compound, symmetry, system, functional, remark, result
non-crystalline InGaZnO4, -, "O atom (bonded to 1 In, 1 Ga and 1 Zn; 3.69 Å from the defect) at an O vacancy (charge 0; the missing O was bonded to 1 In and 2 Ga; nearest metals Ga at 1.9 Å, In at 2.2 Å, Ga at 3.0 Å, In at 3.0 Å and Zn at 3.5 Å)", HSE06 on r²SCAN geometries, such values missed their lab check; a learned potential made the glass; includes a lasting rearrangement of the glass, quadrupole coupling C_Q of ¹⁷O 4.12 MHz
ScNi, Pm-3m, -, GGA-PBEsol, not checked against measurements, squared Drude plasma energy 41.9 eV²
the reaction W(CO)6* → W(CO)5* + CO* on W(110), -, -, optB88-vdW//rev-vdW-DF2, this method puts whole depositions too far uphill, reaction energy (each species adsorbed separately) -5.25 eV
amorphous SiO2 with one OH group to six Si (modelled as Si36O75H6), -, "reaction Si-O + HF → Si-F + H-O of one molecule with one Si-O bond, lowest found in a search over such bonds", r²SCAN+rVV10, this method missed its lab check on reaction energies; the glass is a bond-switching model, "reaction energy (from the free gas and the empty glass, negative if favourable) -0.83 eV"